TiMoN₂ [R-3m] | PET-OMat-S (machine-learned potential) (remark: without LO-TO splitting) | highest-frequency Γ mode without LO–TO splitting 525 1/cm